Q: What does PBE0-D4//rev-vdW-DF2 give for solid Hf(mmp)2(OtBu)2 (molecular crystal, space group P212121, 4 formula units per primitive cell, an ordered model of a disordered crystal) (remark: the same calculation in rev-vdW-DF2 missed its lab check on differences between like compounds)?
A: The sublimation energy at 0 K without ZPE is 105.1 kJ/mol, the molar enthalpy of sublimation at T = 298 K, taken as the electronic sublimation energy minus 2RT is 100.1 kJ/mol and the DFT-D4 dispersion term in the electronic sublimation energy is 121.1 kJ/mol.

Task: estimate the rev-vdW-DF2 result for solid Ga(py)Cl3 (molecular solid, P21/c, 4 f.u. per primitive cell) (remark: this method missed its lab check on differences between like compounds; this functional's sublimation energies depend on the pseudopotentials).
Answer: sublimation energy at 0 K without ZPE 114.0 kJ/mol, molar enthalpy of sublimation at T = 298 K, taken as the electronic sublimation energy minus 2RT 109.0 kJ/mol, negative of the intermolecular lattice energy 122.7 kJ/mol and molecular relaxation energy (gas-phase minimum minus isolated molecule at its crystal geometry) -8.7 kJ/mol

Q: What does rev-vdW-DF2 give for the sublimation Sn2(OiPr)2Cl2(s) → Sn2(OiPr)2Cl2(g) (molecular solid, P21/c, 2 f.u. per primitive cell) (remark: this method missed its lab check on differences between like compounds; the molecule's bonding changes as it leaves the crystal; this functional's sublimation energies depend on the pseudopotentials)?
A: The sublimation energy at 0 K without ZPE is 140.5 kJ/mol, the sublimation enthalpy ΔH_sub at 298 K is 135.9 kJ/mol, the negative of the intermolecular lattice energy is 167.7 kJ/mol and the molecular relaxation energy (gas-phase minimum minus isolated molecule at its crystal geometry) is -27.2 kJ/mol.

Task: estimate the PBE0-D4//rev-vdW-DF2 result for solid W(C16H20)H2 (C16H20 has SMILES CC(C)(c1ccc[cH-]1)C(C)(C)c1ccc[cH-]1) (molecular solid, space group: C2/c, formula units per primitive cell: 4, packing: hypothetical, from the Mo analog) (remark: the same calculation in rev-vdW-DF2 missed its lab check on differences between like compounds).
Answer: sublimation energy at 0 K without ZPE 110.9 kJ/mol, molar enthalpy of sublimation at T = 298 K, taken as the electronic sublimation energy minus 2RT 105.9 kJ/mol and DFT-D4 dispersion term in the electronic sublimation energy 114.2 kJ/mol

Task: estimate the r²SCAN-D4//rev-vdW-DF2 result for solid Al(C19H36N3)Cl2 (C19H36N3 has SMILES CC(C)N(C(=NC1CCCCC1)[N-]C1CCCCC1)C(C)C) (molecular solid, C2/c, 2 f.u. per primitive cell) (remark: the same calculation in rev-vdW-DF2 missed its lab check on differences between like compounds).
Answer: sublimation energy at 0 K without ZPE 139.5 kJ/mol, molar enthalpy of sublimation at T = 298 K, taken as the electronic sublimation energy minus 2RT 134.6 kJ/mol and DFT-D4 dispersion term in the electronic sublimation energy 83.1 kJ/mol

Task: estimate the rev-vdW-DF2 result for the sublimation Cu4(C3F5O2)4(s) → Cu4(C3F5O2)4(g) (C3F5O2 has SMILES O=C([O-])C(F)(F)C(F)(F)F) (type: molecular crystal, space group: P-1, Z (primitive): 2, model: ordered (actual crystal disordered)) (remark: this method missed its lab check on differences between like compounds; the crystal's bond lengths may be wrong, to judge by measurements; this functional's sublimation energies depend on the pseudopotentials).
Answer: sublimation energy at 0 K without ZPE 150.0 kJ/mol, sublimation enthalpy ΔH_sub at 298 K 146.3 kJ/mol, negative of the intermolecular lattice energy 176.6 kJ/mol and molecular relaxation energy (gas-phase minimum minus isolated molecule at its crystal geometry) -26.6 kJ/mol

Q: What does PBE0-D4//rev-vdW-DF2 give for solid Al(C17H30N3)(Me)2 (C17H30N3 has SMILES C1CCC(N=C([N-]C2CCCCC2)N2CCCC2)CC1) (molecular crystal, space group Pbcn, 4 formula units per primitive cell) (remark: the same calculation in rev-vdW-DF2 missed its lab check on differences between like compounds)?
A: The sublimation energy at 0 K without ZPE is 120.5 kJ/mol, the molar enthalpy of sublimation at T = 298 K, taken as the electronic sublimation energy minus 2RT is 115.6 kJ/mol and the DFT-D4 dispersion term in the electronic sublimation energy is 139.6 kJ/mol.

Task: estimate the r²SCAN+rVV10//rev-vdW-DF2 result for solid C9H27ClGe4 (SMILES [CH3][Ge]([CH3])([CH3])[Ge]([Cl])([Ge]([CH3])([CH3])[CH3])[Ge]([CH3])([CH3])[CH3]) (molecular crystal, space group Pa-3, 8 formula units per primitive cell, hypothetical packing copied from the Si analogue) (remark: the same calculation in rev-vdW-DF2 missed its lab check on differences between like compounds).
Answer: sublimation energy at 0 K without ZPE 102.9 kJ/mol and molar enthalpy of sublimation at T = 298 K, taken as the electronic sublimation energy minus 2RT 98.0 kJ/mol

Task: estimate the rev-vdW-DF2 result for solid Co(C5Me5)2 (molecular crystal, space group Cmce, 2 formula units per primitive cell) (remark: this method missed its lab check on differences between like compounds; the crystal has an imaginary mode; this functional's sublimation energies depend on the pseudopotentials).
Answer: sublimation energy at 0 K without ZPE 118.3 kJ/mol, sublimation enthalpy ΔH_sub at 298 K 113.3 kJ/mol, negative of the intermolecular lattice energy 120.4 kJ/mol and molecular relaxation energy (gas-phase minimum minus isolated molecule at its crystal geometry) -2.1 kJ/mol

Task: estimate the r²SCAN-D4//rev-vdW-DF2 result for solid Rh(C6H10)(C5H5) (C6H10 has SMILES C=CCCC=C) (molecular crystal, space group Pc, 2 formula units per primitive cell, hypothetical packing copied from the Co analogue, an ordered model of a disordered crystal) (remark: the same calculation in rev-vdW-DF2 missed its lab check on differences between like compounds).
Answer: sublimation energy at 0 K without ZPE 84.2 kJ/mol, molar enthalpy of sublimation at T = 298 K, taken as the electronic sublimation energy minus 2RT 79.2 kJ/mol and DFT-D4 dispersion term in the electronic sublimation energy 54.9 kJ/mol

Q: What does rev-vdW-DF2 give for the sublimation Ga2(C6H14N3)2(Et)4(s) → Ga2(C6H14N3)2(Et)4(g) (molecular crystal, space group P-1, 1 formula unit per primitive cell) (remark: this method missed its lab check on differences between like compounds; this functional's sublimation energies depend on the pseudopotentials)?
A: The sublimation energy at 0 K without ZPE is 160.0 kJ/mol, the molar enthalpy of sublimation at T = 298 K, taken as the electronic sublimation energy minus 2RT is 155.0 kJ/mol, the negative of the intermolecular lattice energy is 164.5 kJ/mol and the molecular relaxation energy (gas-phase minimum minus isolated molecule at its crystal geometry) is -4.6 kJ/mol.

Q: What does rev-vdW-DF2 give for solid Ru(C12H13)(C5Me5) (C12H13 has SMILES CC1(C)C=CC=C2C=CC=C[C-]21) (molecular solid, P21/c, 4 f.u. per primitive cell) (remark: this method missed its lab check on differences between like compounds; this functional's sublimation energies depend on the pseudopotentials)?
A: The sublimation energy at 0 K without ZPE is 115.1 kJ/mol, the molar enthalpy of sublimation at T = 298 K, taken as the electronic sublimation energy minus 2RT is 110.1 kJ/mol, the negative of the intermolecular lattice energy is 119.3 kJ/mol and the molecular relaxation energy (gas-phase minimum minus isolated molecule at its crystal geometry) is -4.2 kJ/mol.

Q: What does r²SCAN+rVV10//rev-vdW-DF2 give for solid Gd(iPr-guan)3 (molecular solid, P-1, 2 f.u. per primitive cell) (remark: the same calculation in rev-vdW-DF2 missed its lab check on differences between like compounds)?
A: The sublimation energy at 0 K without ZPE is 159.4 kJ/mol and the sublimation enthalpy ΔH_sub at 298 K is 156.1 kJ/mol.

Q: What does PBE0-D4//rev-vdW-DF2 give for ZrBr4 in the solid state (molecular crystal, space group Pa-3, 8 formula units per primitive cell, hypothetical packing copied from the Ti analogue) (remark: the same calculation in rev-vdW-DF2 missed its lab check on differences between like compounds; the real compound may be bridged, and far less volatile)?
A: The sublimation energy at 0 K without ZPE is 71.4 kJ/mol, the sublimation enthalpy ΔH_sub at 298 K is 66.5 kJ/mol and the DFT-D4 dispersion term in the electronic sublimation energy is 79.8 kJ/mol.

Q: What does r²SCAN+rVV10//rev-vdW-DF2 give for the sublimation Ga2(C2H7N2)2H4(s) → Ga2(C2H7N2)2H4(g) (C2H7N2 has SMILES CN(C)[NH-]) (molecular crystal, space group Cc, 2 formula units per primitive cell) (remark: the same calculation in rev-vdW-DF2 missed its lab check on differences between like compounds)?
A: The sublimation energy at 0 K without ZPE is 103.9 kJ/mol and the sublimation enthalpy ΔH_sub at 298 K is 98.4 kJ/mol.

Q: What does r²SCAN+rVV10//rev-vdW-DF2 give for the sublimation Rh2(C11H19N2)4(s) → Rh2(C11H19N2)4(g) (C11H19N2 has SMILES CC(C)(C)c1cc(C(C)(C)C)[n-]n1) (molecular solid, C2/c, 2 f.u. per primitive cell) (remark: the same calculation in rev-vdW-DF2 missed its lab check on differences between like compounds)?
A: The sublimation energy at 0 K without ZPE is 186.8 kJ/mol and the sublimation enthalpy ΔH_sub at 298 K is 184.2 kJ/mol.

Q: What does rev-vdW-DF2 give for solid Zr(C14H14)Cl2 (C14H14 has SMILES c1c[cH-]c(C2CCC2c2ccc[cH-]2)c1) (molecular solid, P21/c, 4 f.u. per primitive cell) (remark: this method missed its lab check on differences between like compounds; this functional's sublimation energies depend on the pseudopotentials)?
A: The sublimation energy at 0 K without ZPE is 128.8 kJ/mol, the molar enthalpy of sublimation at T = 298 K, taken as the electronic sublimation energy minus 2RT is 123.9 kJ/mol, the negative of the intermolecular lattice energy is 134.3 kJ/mol and the molecular relaxation energy (gas-phase minimum minus isolated molecule at its crystal geometry) is -5.5 kJ/mol.

Q: What does r²SCAN+rVV10//rev-vdW-DF2 give for solid Al(C8H20N3)Cl2 (C8H20N3 has SMILES CN(C)CC[N-]CCN(C)C) (hypothetical molecular solid isotypic with the gallium analogue, ordered approximant of a disordered crystal, P21/c, Z(primitive) = 4) (remark: the same calculation in rev-vdW-DF2 missed its lab check on differences between like compounds)?
A: The sublimation energy at 0 K without ZPE is 107.2 kJ/mol and the molar enthalpy of sublimation at T = 298 K, taken as the electronic sublimation energy minus 2RT is 102.3 kJ/mol.

Q: What does r²SCAN+rVV10//rev-vdW-DF2 give for solid Fe(tmeda)(hfac)2 (molecular solid, C2/c, 2 f.u. per primitive cell) (remark: the same calculation in rev-vdW-DF2 missed its lab check on differences between like compounds)?
A: The sublimation energy at 0 K without ZPE is 146.6 kJ/mol and the molar enthalpy of sublimation at T = 298 K, taken as the electronic sublimation energy minus 2RT is 141.6 kJ/mol.

Task: estimate the r²SCAN+rVV10//rev-vdW-DF2 result for solid C8H22Cl2Ge3N2 (SMILES [CH3][Ge]([CH3])([CH3])[N]1CC[N]([Ge]([CH3])([CH3])[CH3])[Ge]1([Cl])[Cl]) (molecular crystal, space group Pbcn, 4 formula units per primitive cell, hypothetical packing copied from the Si analogue) (remark: the same calculation in rev-vdW-DF2 missed its lab check on differences between like compounds).
Answer: sublimation energy at 0 K without ZPE 107.3 kJ/mol and molar enthalpy of sublimation at T = 298 K, taken as the electronic sublimation energy minus 2RT 102.3 kJ/mol

Q: What does r²SCAN-D4//rev-vdW-DF2 give for solid Ti(C7H9N)Br4 (C7H9N has SMILES Cc1cccc(C)n1) (molecular crystal, space group C2, 2 formula units per primitive cell) (remark: the same calculation in rev-vdW-DF2 missed its lab check on differences between like compounds)?
A: The sublimation energy at 0 K without ZPE is 108.3 kJ/mol, the sublimation enthalpy ΔH_sub at 298 K is 104.0 kJ/mol and the DFT-D4 dispersion term in the electronic sublimation energy is 58.1 kJ/mol.

Q: What does r²SCAN+rVV10//rev-vdW-DF2 give for the reaction (1/2) Ga2(NiPr2)2H4(cr) → GaC6H16N(g) (molecular solid, space group: C2/c, formula units per primitive cell: 2, packing: hypothetical, from the Al analog) (remark: the same calculation in rev-vdW-DF2 missed its lab check on differences between like compounds)?
A: The sublimation energy at 0 K without ZPE is 137.0 kJ/mol and the sublimation enthalpy ΔH_sub at 298 K is 130.4 kJ/mol.

Task: estimate the PBE0-D4//rev-vdW-DF2 result for the sublimation 1/2 Al2(NMe2)4(Me)2(s) → AlC5H15N2(g) (hypothetical molecular solid isotypic with the gallium analogue, ordered approximant of a disordered crystal, P21/c, Z(primitive) = 4) (remark: the same calculation in rev-vdW-DF2 missed its lab check on differences between like compounds).
Answer: sublimation energy at 0 K without ZPE 155.8 kJ/mol and molar enthalpy of sublimation at T = 298 K, taken as the electronic sublimation energy minus 2RT 150.8 kJ/mol

Task: estimate the rev-vdW-DF2 result for solid Ga(hmds)(C7H13N)H2 (C7H13N has SMILES C1CN2CCC1CC2) (molecular solid, P21/c, 4 f.u. per primitive cell) (remark: this method missed its lab check on differences between like compounds; this functional's sublimation energies depend on the pseudopotentials).
Answer: sublimation energy at 0 K without ZPE 128.2 kJ/mol, molar enthalpy of sublimation at T = 298 K, taken as the electronic sublimation energy minus 2RT 123.3 kJ/mol, negative of the intermolecular lattice energy 133.2 kJ/mol and molecular relaxation energy (gas-phase minimum minus isolated molecule at its crystal geometry) -5.0 kJ/mol